compound; case; functional; remark; result
amorphous SiO2 film surface with an areal OH density of 4.1/nm²; "reaction [C4H9O3P]H* + RuCp2 → [C4H9O3P]Ru(C5H5)* + CpH (RuCp2 = bis(cyclopentadienyl)ruthenium) at a full inhibitor layer of butylphosphonic acid (bound by BuPO3H2 + OH* → PC4H10O3* + H2O; 3.4 per nm²), less one molecule per cell,, 1.45 nm² cell, gas at 10 Pa"; transition-state theory on r2SCAN+rVV10; "not checked against measurements; one patch of a glass that a learned potential made; the slab has a lower form; with estimated vibrations"; "log10 of the net rate per site in s⁻¹ at 150 °C, ignoring competing reactions -15.6; log10 of the net rate per site in s⁻¹ at 250 °C, ignoring competing reactions -12.8; log10 of the net rate per site in s⁻¹ at 350 °C, ignoring competing reactions -10.8"
W(110) (clean surface); "reaction [C4H9N]H* + HfCp(NMe2)3 → [C4H9N]Hf(C5H5)(NMe2)2* + HNMe2 (HfCp(NMe2)3 = (cyclopentadienyl)tris(dimethylamido)hafnium) at a full inhibitor layer of butylamine (bound by BuNH2 → C4H10N* + ½ H2; 6.1 per nm²), 1.48 nm² cell, gas at 10 Pa"; transition-state theory on rev-vdW-DF2//r2SCAN+rVV10; "not checked against measurements; from a constrained structure, not a true saddle; the final products' energy is unknown; with estimated vibrations"; "log10 of the net rate per site in s⁻¹ at 150 °C, ignoring competing reactions -152.0; log10 of the net rate per site in s⁻¹ at 250 °C, ignoring competing reactions -124.3; log10 of the net rate per site in s⁻¹ at 350 °C, ignoring competing reactions -105.4"
amorphous Si3N4 with surface densities of 4.3 NH2 and 4.3 NH per nm²; "reaction [CH3O3S]* + Hf(NMe2)4 → NMe2* + [CH3O3S]Hf(NMe2)3 (Hf(NMe2)4 = tetrakis(dimethylamido)hafnium) at a full inhibitor layer of methanesulfonic acid (bound by MeSO3H + NH2* → CH3SO3* + NH3; 3.4 per nm²), 1.16 nm² cell, gas at 10 Pa"; transition-state theory on ωB97M-V//r2SCAN+rVV10; "not checked against measurements; a higher saddle may lie on the way; an unconfirmed saddle; its edge-sharing tetrahedra may be unusually reactive; one patch of a glass that a learned potential made; the slab has a lower form; with estimated vibrations"; "log10 of the net rate per site in s⁻¹ at 150 °C, ignoring competing reactions -39.9; log10 of the net rate per site in s⁻¹ at 250 °C, ignoring competing reactions -33.6; log10 of the net rate per site in s⁻¹ at 350 °C, ignoring competing reactions -29.3"
amorphous HfO2 film surface with an areal OH density of 6.7/nm²; reaction OH* + tBuCOOH → O2CtBu* + H2O (tBuCOOH = pivalic acid), 1.19 nm² cell, gas at 10 Pa; transition-state theory on rev-vdW-DF2//r2SCAN+rVV10; "this method missed its lab check on sticking probabilities; an upper limit; no saddle was found; one patch of a glass that a learned potential made; other bonds change too; with estimated vibrations"; "log10 of the net rate per site in s⁻¹ at 150 °C, ignoring competing reactions 4.4; log10 of the net rate per site in s⁻¹ at 250 °C, ignoring competing reactions 4.4; log10 of the net rate per site in s⁻¹ at 350 °C, ignoring competing reactions 4.3; log10 of the net rate per site in s⁻¹ at 450 °C, ignoring competing reactions 4.2"
Ru(0001) (clean surface); "reaction RuCpEt(CO)2 → Ru(C5H5)Et(CO)* + CO* (RuCpEt(CO)2 = dicarbonyl(cyclopentadienyl)(ethyl)ruthenium) at a full inhibitor layer of butanethiol (bound by BuSH → C4H9S* + ½ H2; 5.7 per nm²), less one molecule per cell,, 1.57 nm² cell, gas at 10 Pa"; transition-state theory on r2SCAN+rVV10; "not checked against measurements; from a constrained structure, not a true saddle; the inhibitors move aside, over an unknown barrier; the product can fall back, so it assumes a further step that takes 1 s; the top may be a constrained point on the way into the layer; with estimated vibrations"; "log10 of the net rate per site in s⁻¹ at 150 °C, ignoring competing reactions -11.0; log10 of the net rate per site in s⁻¹ at 250 °C, ignoring competing reactions -9.4; log10 of the net rate per site in s⁻¹ at 350 °C, ignoring competing reactions -9.1"
amorphous Al2O3 film surface with an areal OH density of 7.2/nm²; "reaction O-[C3H9Si]* + Mo(MeCp)(CO)2(NO) → O-Mo(CO)2(NO)* + [C3H9Si]MeCp (Mo(MeCp)(CO)2(NO) = dicarbonyl(methylcyclopentadienyl)(nitrosyl)molybdenum) at a full inhibitor layer of (dimethylamino)trimethylsilane (bound by SiMe3(NMe2) + H* → SiC3H9* + C2H7N; 2.7 per nm²), less one molecule per cell,, 1.11 nm² cell, gas at 10 Pa"; transition-state theory on r2SCAN+rVV10; "not checked against measurements; one patch of a glass that a learned potential made; the slab has a lower form; with estimated vibrations"; "log10 of the net rate per site in s⁻¹ at 150 °C, ignoring competing reactions -32.0; log10 of the net rate per site in s⁻¹ at 250 °C, ignoring competing reactions -26.4; log10 of the net rate per site in s⁻¹ at 350 °C, ignoring competing reactions -22.5"